First-principles data

When the InAlBP3(010) surface [Imm2] (d_slab = 7.4 Å) is calculated with LDA, the work function Φ is 4.8 eV.
We ran r²SCAN on Pd2B [Pnnm] and found that its density of electronic states g(E) within roughly 0.4 eV on either side of the Fermi level is 0.254 states/eV per atom.
When the (10-10) surface of KCrS2 [P-3m1] (12.4 Å film) is calculated with LDA, the electron affinity is 3.4 eV.
We ran PET-OMat-S (machine-learned potential) on the PtNi3Si4(010) surface [P21/m] (d_slab = 3.4 Å) and found that its E_surf is 1.3 J m-2.
When Ge incorporated on the Mo sublattice (6-fold site) in Mo3B2 [P4/mbm] (16.7% Ge doping) is calculated with r²SCAN, the a-axis length is 6.015 angstrom, the lattice parameter c is 3.190 angstrom, the mean dopant–neighbour distance over the 6 closest atoms is 2.438 angstrom and the lattice volume change on a per-atom basis is 0.709 %.
We ran GGA-PBEsol on the YGe3(100) surface [Cmcm] (d_slab = 10.0 Å) and found that its E_surf is 1.3 J m-2.
When the CaHg2(11-20) surface [P6/mmm] (d_slab = 7.3 Å) is calculated with r2SCAN+D3(BJ)-ATM+SOC, the work function Φ is 3.8 eV.
We ran r²SCAN on Ca incorporated on the Na sublattice (site 1 of 3) in Na2ZrSe3 [C2/m] (1-in-12 replacement) and found that its a-axis length is 6.961 angstrom, its b-axis lattice constant is 11.99 angstrom, its lattice parameter c is 7.210 angstrom, its mean dopant–neighbour distance over the 6 closest atoms is 2.950 angstrom and its lattice volume change on a per-atom basis is -0.735 %.
When WZnAl2 [I-4m2] is calculated with HSE, the density of electronic states g(E) within roughly 0.2 eV on either side of the Fermi level is 0.088 states/eV per atom.
We ran vdW-DF2 on the (110) surface of TaNbSi [Fmmm] (8.8 Å film) and found that its work function Φ is 4.3 eV.
When Ca3MgHg4As4 [P1] is calculated with r²SCAN (remark: doubtful: the gap is so narrow that the bands may be inverted), the mh* (harmonic average over directions) is 0.197 m0.
We ran r2SCAN+D3(BJ) on the Ag3Al(001) surface [C2/c] (d_slab = 4.7 Å) and found that its E_surf is 1.2 J m-2.
When the Ba2SrSeO6(110) surface [Fm-3m] (d_slab = 5.9 Å) is calculated with mBEEF, the electron affinity is 2.6 eV.
We ran HSE12s on BaSrSi3 [Amm2] and found that its computed band gap Eg is 0.0 eV.
We ran r²SCAN on Hf3ScZn2Al6 [R3m] and found that its computed band gap Eg is 0.0 eV.
We ran HSE on the neutral C interstitial in IrRh [R-3m] (32-atom supercell, Rh-rich conditions) (remark: doubtful: it includes the strain energy of another functional's geometry) and found that its defect formation energy is 1.4 eV.